Computed values

- Nb₃S₄ (space group C2/m): r2SCAN meta-GGA average atomic basin volume of niobium from Bader analysis 13.5 Å³, average atomic basin volume of sulfur from Bader analysis 21.4 Å³
- Ca₃MgIr₃ (space group Cmcm): r2SCAN meta-GGA (remark: metallic, and in good metals electrons carry most of the heat) bulk-to-shear modulus ratio 2.19, speed of sound (longitudinal) 3.96 km s⁻¹, shear wave velocity 2.11 km s⁻¹, average speed of sound 2.36 km s⁻¹, Debye temperature θ_D 250 K, κ_ph,min 0.58 W/(m·K)
- Sr2YNpO6 (space group P21/c): r2SCAN meta-GGA hole effective mass along c 6.8 m₀, hole eff. mass (b direction) 8.4 m₀
- Fr₂MnBr₅ (space group I4mm): HSE06 hybrid DFT calculated VBM–CBM gap 1.24 eV
- Ca₂AgAu₃Sn₄ (space group P4̄m2): r2SCAN meta-GGA mean atoms-in-molecules (AIM) charge on Ca 1.47 e, mean atoms-in-molecules (AIM) charge on Ag -0.37 e, mean atoms-in-molecules (AIM) charge on Au -1.12 e, mean atoms-in-molecules (AIM) charge on Sn 0.20 e
- EuB₄O₇ (europium(II) tetraborate) (space group Pmn2₁): r2SCAN meta-GGA magnetic moment on the europium atom 6.80 μB
- Mn₂ScO₅ (space group Pbam): r²SCAN+U max. atomic-sphere spin moment m_s 3.28 μB, average spin splitting within 1 eV below the valence band maximum 0.031 eV, mean spin-splitting energy over the first 1 eV of the unoccupied bands 0.015 eV, stabilization energy of the best altermagnetic state over the best competing magnetic state 1.4 meV per magnetic atom
- MgPd2Au2 (space group C2/m): r2SCAN meta-GGA average atomic basin volume of magnesium from Bader analysis 5.5 Å³, average atomic basin volume of palladium from Bader analysis 17.7 Å³, average atomic basin volume of gold from Bader analysis 20.1 Å³